vdW-DF-cx run on HfO2 (space group P42/nmc), (100) surface, 3.6 Å film finished: surface energy = 1.3 J/m2
GGA-PBE run on L12 Ag3In, (111) facet, 4.8 Å film (remark: doubtful: it includes the strain energy of another functional's geometry) finished: surface energy = 0.5 J/m2
GGA-PBEsol run on ordered Sc0.8Al0.2N (space group No. 12), (100) facet, 4.5 Å film finished: surface energy = 3.6 J/m2
GGA-PBEsol run on HfTi2N3 (space group No. 164), (10-10) facet, 10.6 Å film finished: surface energy = 2.9 J/m2
PW91 run on InGaNAs (space group P3m1), (11-20) surface, 7.1 Å film (remark: doubtful: it includes the strain energy of another functional's geometry) finished: surface energy = -0.2 J/m2
SevenNet-l3i5 (machine-learned potential) run on MoAl12 (space group Im-3), (001) surface, 11.3 Å film finished: surface energy = 1.0 J/m2
optB88-vdW run on GeSiO4 (space group P21), (001) surface, 21.4 Å film (remark: doubtful: it includes the strain energy of another functional's geometry) finished: surface energy = 1.6 J/m2
MACE-MPA-0 (machine-learned potential) run on ordered PbS0.25Se0.5Te0.25 (space group No. 12), (100) facet, 21.3 Å film finished: surface energy = 0.3 J/m2
EAM (force field) run on FePdNi (space group No. 44), (010) facet, 5.3 Å film finished: surface energy = 1.7 J/m2
PET-MAD-S 1.6+D3(BJ) (machine-learned potential) run on ordered Mg0.5Zn0.5F2 (space group No. 65), (010) facet, 13.5 Å film finished: surface energy = 0.8 J/m2
SevenNet-0 (machine-learned potential) run on iridarsenite (IrAs2), (001) facet, 5.7 Å film finished: surface energy = 0.8 J/m2
MACE-MPA-0 (machine-learned potential) run on PdTe2 (space group No. 205), (001) facet, 16.9 Å film finished: surface energy = 0.2 J/m2
GGA-PBE run on PdAu2 (space group No. 139), (001) facet, 17.8 Å film finished: surface energy = 0.9 J/m2
GGA-PBEsol run on Ba3Al2Si2 (space group No. 71), (100) facet, 4.3 Å film finished: surface energy = 0.7 J/m2
SevenNet-l3i5 (machine-learned potential) run on ZrPtSi (space group No. 62), (010) facet, 7.8 Å film finished: surface energy = 1.8 J/m2
PET-OMat-S (machine-learned potential) run on LiAlS2 (space group P3m1), (11-20) surface, 7.5 Å film finished: surface energy = 0.3 J/m2